formula	space group	system	theory	remark	result
clean Ru(0001)	-	reaction [C2H2N3]H* + Hf(NMe2)4 → [C2H2N3]Hf(NMe2)3* + HNMe2 (Hf(NMe2)4 = tetrakis(dimethylamido)hafnium) at a full inhibitor layer of 1,2,4-triazole (bound by triazole → C2H3N3*; 3.8 per nm²), less one molecule per cell,, slab cell with a surface area of 1.57 nm²	r²SCAN+rVV10	not checked against measurements	reaction energy before product desorption, relative to the separated reactants -1.90 eV
In,Nb-codoped polar orthorhombic HfO2 (Pca2₁) with 12.5% In and 12.5% Nb on the cation sites	-	all stresses relaxed to zero, one SQS model Hf24In4Nb4O64, homogeneous (not domain-wall) switching with polar and spacer layers swapped	r2SCAN	the same calculation in r2SCAN+rVV10 missed its lab check; real films switch at far lower fields	intrinsic switching field from the maximum slope of the energy path, forward 17.4 MV/cm; intrinsic coercive field from max. dE/dP along the path, backward switching 17.2 MV/cm
monoclinic ZrO2	-	Sb on the Zr site (Sb_Zr), charge 0, spin 1/2, about C1 symmetry, nucleus: O with 3 Zr at 2.16 to 2.28 Å and 1 Sb at 2.23 Å, 2.23 Å from the atom with the most spin	PBEsol on HSE06 geometries	this charge is never the stable one	isotropic ¹⁷O hyperfine constant A_iso -36.3 MHz; b(¹⁷O) in A∥ = a + 2b -12.6 MHz; nuclear quadrupole coupling constant of ¹⁷O -2.22 MHz; atomic spin population (Voronoi partitioning) 0.089 electrons
a-InGaZnO4 (low density, 5.24 g/cc)	-	O atom (of a hydroxyl; neighbours In at 2.12 Å (which has 4 O), In at 2.41 Å (6 O), In at 2.58 Å (5 O); H at 1.006 Å; 1.01 Å from the defect) at an O vacancy holding two H (charge +2; as one H on metal and a hydroxyl; the missing O was bonded to 2 Ga and 1 Zn; nearest metals Ga at 1.9 Å, Ga at 1.9 Å, Zn at 2.6 Å, In at 3.6 Å and Ga at 3.8 Å)	r2SCAN	not checked against measurements; a learned potential made the glass; without the cell's charged background, about 0.2 eV higher per unit of positive charge; with the core hole its sign may differ	initial-state O 1s binding energy relative to the average for oxygen in the defect-free film 0.64 eV; change in the atom's initial-state O 1s binding energy on introducing the defect 0.76 eV
gaseous ReF	-	name: rhenium monofluoride	r²SCAN-D4//ωB97X-D3(BJ)	a ground state's spin is unsure	electronic energy at spin multiplicity 7 referenced to multiplicity 5 -0.07 eV
wurtzite Al0.75Sc0.25N alloyed with La at 8.33% of the cation sites	-	(0001) layer biaxially strained by -3%, one quasi-random Al32Sc12La4N48 structure, one polar domain	r²SCAN+rVV10	not checked against measurements	piezoelectric modulus e33 1.71 C/m2; piezoelectric modulus e31 -0.75 C/m2; piezoelectric modulus e15 -0.68 C/m2; effective piezoelectric stress coefficient e31,f of a clamped film -1.51 C/m2
the reaction Cu(P(CH3)3)(acac)* → Cu(P(CH3)3)* + acac* on Al-terminated θ-CuAl2(001)	-	acac: acetylacetonate	harmonic transition-state theory on rev-vdW-DF2	this method missed its lab check on barriers; the barrier may be too low, as DFT didn't follow the whole path	common logarithm of the reaction probability per molecule striking the surface from the gas at 300 °C 0.0
Ir thermal ALD on Ir(111) with Ir(CH2CHCH2)3 as the precursor and NH3 as the co-reactant	-	doses: 10 Pa for 2 s then 100 Pa for 10 s, with 5 s purges	a mean-field microkinetic model on optB88-vdW//rev-vdW-DF2 (worse than guessing on published processes)	this model missed its lab check; the precursor already loosens a ligand as it lands; the model has no sink for the precursor's carbon, so any that stays limits growth; near this end, growth that counts as self-limited may still rise with the dose	lower limit of the ALD temperature window (scanned from 50 to 400 °C) 350 °C
H*-assisted removal of one ligand from Cu(acac)2* as Hacac* to leave Cu(acac)* on Cu(111)	-	Hacac: acetylacetone (enol), acac: acetylacetonate	rev-vdW-DF2	this method missed its lab check; the saddle is only one stage's, and another may be higher; DFT didn't follow the whole path	activation barrier from reactants adsorbed at infinite separation 0.66 eV
MoP	P-6m2	free-standing 1.58 nm diameter [2-1-10] nanowire, 44 atoms per repeat, as Mo22P22	RPBE on rescaled r²SCAN geometries	functionals differ widely on its moments	N(EF) 0.652 states/(eV atom)
gas-phase ion-pair formation e⁻ + BH2(NMe2) → BH2⁺ + NMe2⁻ + e⁻	-	-	ωB97M-V//ωB97X-D3(BJ)	not checked against measurements	thermochemical threshold at 0 K 13.39 eV
isolated system of one neutral nickel atom and one neutral barium atom	-	lowest-energy state found, classical scattering from the repulsive branch, as a function of c.m. collision energy	scalar-relativistic MP2	not checked against measurements; far from CCSD(T), as second order isn't enough	transport cross section at 100 eV 4.18 Å²; transport cross section at 300 eV 2.75 Å²; transport cross section at 1000 eV 1.57 Å²; transport cross section at 3000 eV 0.832 Å²
non-crystalline In–Ga–Zn oxide with [In]:[Ga]:[Zn] = 1:4:1	-	O atom (bonded to 2 Ga and 2 Zn; 2.46 Å from the defect) at an O vacancy holding one H (charge -1; as H on metal; the missing O was bonded to 3 Ga; nearest metals Ga at 1.8 Å, Ga at 2.0 Å, Ga at 2.3 Å, In at 2.8 Å and Ga at 2.9 Å)	HSE06 on r²SCAN geometries	such values missed their lab check; a learned potential made the glass; metals trap two of the electrons, and in HSE06 such forms are almost never as stable as charge +1; includes a lasting rearrangement of the glass	nuclear quadrupole coupling constant C_Q of ¹⁷O 3.19 MHz
SnO2 (P42/mnm) at a substitutional W doping level of 5.7×10²⁰/cm³ (2.08% of Sn positions)	-	periodically repeated neutral dopants, lattice constants fixed at the undoped r2SCAN values, no SOC	TASK on r²SCAN geometries	not checked against measurements; dopant states pin the Fermi level, so the carrier count is an estimate	mean energy of the second-lowest minority-spin W d level in the conduction band (above the valence band edge) 4.64 eV; bottom of the second-lowest minority-spin W d level in the conduction band (above the valence band edge) 4.62 eV; top of the second-lowest minority-spin W d level in the conduction band (above the valence band edge) 4.67 eV; filling of the second-lowest minority-spin W d level in the conduction band 0.0 %; share on W of the second-lowest minority-spin W d level in the conduction band 75 %
Si-I	-	vacancy-vacancy pair (V_Si–V_Si), total magnetic moment 1 μB for q = -1 and 0 μB for q = -2	r2SCAN	the spin is unsure; may be a broken-symmetry spin state; such barriers missed their lab check, and real ones can be far lower	classical electron capture barrier at charge -1 from the configuration coordinate diagram 0.01 eV; Marcus barrier for conduction-band electron capture by the -1 charge state 0.00 eV; Marcus hole-capture barrier, q = -2 0.72 eV
4H-SiC	P63mc, #186	Ta in an interstitial position (Ta_i)	DD-RSH-CAM	-	d_min(Ta–C), q = +5 2.00 Å; d_min(Ta–C), q = +4 1.95 Å; d_min(Ta–C), q = +3 1.92 Å; d_min(Ta–C), q = +2 2.03 Å; d_min(Ta–C), q = +1 2.11 Å; d_min(Ta–C), q = 0 2.19 Å
two-dimensional SnSe monolayer with the SnS-type lattice	-	in a form with no polar shift, on the polar form's lattice	r²SCAN+rVV10	not checked against measurements	ΔE vs. the polar structure 77.41 meV per 4-atom cell
clean Mo(110)	-	reaction [C4H9S]* + InMe3 → Me* + [C4H9S]InMe2* (InMe3 = trimethylindium) at a full inhibitor layer of butanethiol (bound by BuSH → C4H9S* + ½ H2; 5.9 per nm²), less one molecule per cell,, at a gas pressure of 10 Pa, in a 1.54 nm² simulation cell	transition-state theory on optB88-vdW//r²SCAN+rVV10	not checked against measurements; from a constrained structure, not a true saddle; with estimated vibrations	log10 of the forward rate constant from the adsorbed state (s⁻¹) at 250 °C 9.3
gas-phase dissociative electron attachment e⁻ + SiMe3(NC4H8) → SiMe2(NC4H8)⁻ + CH3	-	ligand: pyrrolidino	PBE0-D3(BJ)//ωB97X-D3(BJ)	not checked against measurements	thermochemical threshold at 0 K 3.00 eV
interstitial H near the interface of amorphous Al2O3 on amorphous InGa3Zn2O8	-	0.6 Å into the amorphous InGa3Zn2O8 from interface 1, bonded to 1 O at charge +1, bonded to 1 Zn at charge -1	HSE06	one site in one model	total spin moment in charge state 0 1 Bohr magnetons; nearest-neighbor distance of the H atom, to Zn, charge state 0 1.855 Å; IAO charge of the H atom, charge state 0 -0.05 e; highest Hirshfeld atomic spin density, on H, q = 0 0.45 Bohr magnetons
Sb in place of one Rh atom 2.2 Å below the stepped Rh(211) surface	-	-	rev-vdW-DF2	-	Sb height above the topmost atoms of the clean surface -2.18 Å; off-site displacement of Sb 0.05 Å; Sb–Rh NN distance 2.64 Å; Bader net atomic charge Q(Sb) 0.80 e; max. host atom displacement 0.08 Å
gaseous AlMe2(PH3)	-	name: dimethyl(phosphine)aluminium	ωB97X-D3(BJ)	-	vibrational zero-point energy 2.670 eV
vanadium- and nitrogen-doped Hf0.5Zr0.5O2 in the nonpolar Pbcn o-phase (6.25% of cation sites and 3.12% of anion sites, respectively)	-	fully relaxed, single Hf15Zr15V2O62N2 SQS	r²SCAN+rVV10	-	ECN of V 4.2; average bond length of V 1.832 Å; ECN of Hf 5.8; average bond length of Hf 2.078 Å; ECN of Zr 5.7; average bond length of Zr 2.095 Å
HfAl	Cmcm, #63	off-center N on Al's site	r2SCAN	-	Ω_rel (supercell size: 192 sites) -3.6 Å³; separation between the defect atom and its nearest Hf neighbour 2.08 Å; off-centre displacement of the N defect atom from its site 1.11 Å
Al2O3(0001) (α phase, clean surface)	-	ordered monolayer of the amine C8H19N (R-NH2 → RNH2*, R = octyl)	optB88-vdW on rev-vdW-DF2 geometries	not checked against measurements; a small difference, which magnifies errors	ΔE_rxn per additional molecule for a coverage change from 2.56 to 3.41 nm⁻² (exothermic if negative) -2.2 eV; ΔE_rxn per additional molecule for a coverage change from 3.41 to 5.11 nm⁻² (exothermic if negative) -2.0 eV
near-surface diffusion of O deeper into Ni/Si-terminated NiSi(111)	-	axes b < a < c, 1.3 O atoms/nm², from its most stable site on the surface to that up to 2.15 Å deep	r²SCAN+rVV10 + harmonic transition-state theory on rescaled rev-vdW-DF2 geometries and vibrations	not checked against measurements; rough, as the saddle is mainly a motion of other atoms; the saddle leads to a state with a displaced host atom	decimal logarithm of the rate constant k in reciprocal seconds at 200 °C -26.7; decimal logarithm of the rate constant k in reciprocal seconds at 300 °C -19.8; decimal logarithm of the rate constant k in reciprocal seconds at 400 °C -14.9
Ce-doped polar orthorhombic HfO2 (Pca2₁) with Ce on 12.5% of cation sites	-	stress-free, single Hf28Ce4O64 special quasirandom structure, collective polarization reversal through the nonpolar tetragonal intermediate	r2SCAN	the same calculation in r2SCAN+rVV10 missed its lab check; real films switch at far lower fields	intrinsic switching field from the maximum slope of the energy path, forward 14.9 MV/cm; intrinsic coercive field from max. dE/dP along the path, backward switching 14.3 MV/cm
Au2InGa2	P63/mmc, #194	-	TASK	not checked against measurements	G/A (ballistic) across (0001) 0.473 ×10¹⁵ S/m²; G/A (ballistic) across (10-10) 0.673 ×10¹⁵ S/m²; G/A (ballistic) across (11-20) 0.685 ×10¹⁵ S/m²; G/A (ballistic) across (10-11) 0.661 ×10¹⁵ S/m²; direction-averaged specific Sharvin conductance 0.605 ×10¹⁵ S/m²
O interstitial in amorphous In-Ga-Zn-O (In:Ga:Zn = 1:2:1)	-	at a site where it rests at charge 0 as a peroxide ion, with O bonded to Ga at 1.89 Å, Zn at 2.09 Å, and O bonded to Zn at 2.03 Å, In at 2.16 Å, Fermi level at the conduction band minimum, against ½O2	DD-PBE0	a learned potential made the glass; not checked against measurements, and a related check on crystals missed; a single hole may be bound too weakly; one site in one model; a lower form of another sort isn't counted	ΔEf (charge -1) 0.12 eV
SrNb4O6	P4/mmm, #123	r2SCAN-optimized geometry	r²SCAN + spin-orbit coupling + Boltzmann transport with a constant relaxation time	the same calculation in r2SCAN missed its lab check on Hall coefficients for a constant mean free path; the mean Hall coefficient's sign depends on the scattering that is assumed; so anisotropic that a polycrystal's value can lie far from the mean; numerically unsure, as it hardly conducts in one direction	ordinary RH (B ∥ a, B → 0, 295 K) 0.347 ×10⁻¹⁰ m³/C; low-field ordinary RH (295 K, H ∥ c) -2.59 ×10⁻¹⁰ m³/C; orientation-averaged normal Hall coefficient at 295 K (low field, negative for n-type conduction) -0.631 ×10⁻¹⁰ m³/C
the gas-phase reaction ZnCl(OiPr) → ZnCl(OH) + propene	-	-	transition-state theory on r²SCAN-D4//PBE0-D3(BJ)	not checked against measurements	log10 of the HPL rate constant k∞ in s⁻¹ at 200 °C -11.3; log10 of the HPL rate constant k∞ in s⁻¹ at 300 °C -6.8; log10 of the HPL rate constant k∞ in s⁻¹ at 400 °C -3.6
P42/nmc tetragonal Hf0.5Zr0.5O2, Be on 9.38% of cation sites, compensating O vacancies on 4.69% of O sites	-	fully relaxed, single Zr15Hf14Be3O61 SQS	LDA	not checked against measurements; the tetragonal cell is distorted, and is tetragonal only on average	direction-averaged optical permittivity 5.10